First-principles data

| crystal | case | theory | remark | result |
|---|---|---|---|---|
| dissociation of adsorbed Al(C2H5)3 into adsorbed Al(C2H5)2 and C2H5 on Al-terminated θ-CuAl2(001) with 6.2 preadsorbed C2H5 per nm² | in-plane cell area 1.46 nm² | rev-vdW-DF2 | this method missed its lab check on clean surfaces' barriers; the surface itself rearranges; the layer has a lower arrangement that the search missed; the layer rearranges into a higher form than its reference, and a lower one may exist | activation barrier from the adsorbed reactant 2.24 eV |
| the reaction Hf(MeCp)(NH)* → Hf(MeCp)* + NH* on Hf/N-terminated HfN(100) | - | optB88-vdW//rev-vdW-DF2 | the same calculation in rev-vdW-DF2 missed its lab check | activation barrier from the adsorbed reactant 2.32 eV |
| reaction Mo(CH2CHCH2)Cp(CO)2* → Mo(CH2CHCH2)Cp(CO)* + CO* on Mo(321) precovered with 6.6 CO per nm² | in-plane cell area 1.67 nm² | RPBE//rev-vdW-DF2 | an adsorbate's ring lies on the surface, and has nearly left its metal; the saddle has no imaginary mode on a rigid slab; the saddle is mainly another motion than the bond's breaking | activation barrier from the adsorbed reactant 0.13 eV |
| surface reaction CH3OH* → CH2OH* + H* over Ru(10-15) in the presence of 1.8 adsorbed acac groups per nm² | 1.69 nm² cell, acac: acetylacetonate | RPBE//rev-vdW-DF2 | - | activation barrier from the adsorbed reactant 1.05 eV; reverse activation barrier from the separately adsorbed products 1.18 eV |
| reaction CoCp(CO)2* → Co(cyclo[CCHCHCHCH])(CO)2* + H* on Si-terminated CoSi2(111) precovered with 6.1 Co per nm² | in-plane cell area 1.49 nm² | optB88-vdW//rev-vdW-DF2 | the same calculation in rev-vdW-DF2 missed its lab check on clean surfaces' barriers; an adsorbed state may be short-lived; it may split as it lands | activation barrier from the adsorbed reactant 0.74 eV |
| the reaction (CH3)3CNH2* → CH3C(CH2)(CH3)NH2* + H* on Ir(111) precovered with 2.5 Me-amd per nm² | 1.61 nm² cell, Me-amd: N,N'-dimethylacetamidinate | rev-vdW-DF2 | this method missed its lab check on clean surfaces' barriers | activation barrier from the adsorbed reactant 0.77 eV |
| Rh(CH2CHCH2)(CO)2* → Rh(CH2CHCH2)(CO)* + CO* on NH-precovered Rh(211) (7.5 NH/nm²) | in-plane cell area 1.07 nm² | RPBE//rev-vdW-DF2 | the layer rearranges into a higher form than its reference, and a lower one may exist; an earlier saddle may be higher | activation barrier from the adsorbed reactant 0.05 eV; energy of the transition state relative to the gas-phase reactant 0.05 eV; energy of the transition state less that on the clean surface, both relative to the gas 2.30 eV |
| the reaction CH3C(CH2)NC(CH3)NCH(CH2)CH2* → CH2CH(CH2)NC(CH3)NC(CH2)CH2* + H* on Al-terminated NiAl(100) | - | rev-vdW-DF2 | this method missed its lab check | activation barrier from the adsorbed reactant 0.67 eV |
| MoI4* → MoI3* + I* on H-precovered, Si-terminated tetragonal MoSi2(112) (7.3 H/nm²) | in-plane cell area 1.24 nm² | rev-vdW-DF2 | this method missed its lab check on clean surfaces' barriers; the surface itself rearranges; the layer rearranges into a higher form than its reference, and a lower one may exist; it may split as it lands | activation barrier from the adsorbed reactant 0.15 eV |
| the reaction SiH2I2* → SiH2I* + I* on Co/Si-terminated CoSi(100) precovered with 5.1 I per nm² | 1.17 nm² cell | RPBE//rev-vdW-DF2 | it may split as it lands; the layer rearranges into a higher form than its reference, and a lower one may exist; the search may have missed a lower arrangement of the layer; only an estimate, as no saddle converged; the reactant is unbound in this method, so this means little | activation barrier from the adsorbed reactant 2.65 eV |
| the reaction Ru(acac)(CO)* → Ru(acac)* + CO* on Al/Ru-terminated RuAl(110) | acac: acetylacetonate | r2SCAN+rVV10//rev-vdW-DF2 | the same calculation in rev-vdW-DF2 missed its lab check; the slab's lower magnetic state isn't used | activation barrier from the adsorbed reactant 0.59 eV |
| reaction Ti(N(CH3)2)3(Cp)* → Ti(N(CH3)2)2(Cp)* + N(CH3)2* on Si-terminated C54-TiSi2(111) precovered with 8.8 Cl per nm² | in-plane cell area 1.82 nm² | rev-vdW-DF2 | this method missed its lab check on clean surfaces' barriers; the surface itself rearranges; the layer rearranges into a lower form than its reference; an adsorbed state may be short-lived; counts from the reactant's rearranged layer; the top may be too high, as its layer is in a higher form than the reactant's; may include a further rebuilding of the surface | activation barrier from the adsorbed reactant 0.92 eV |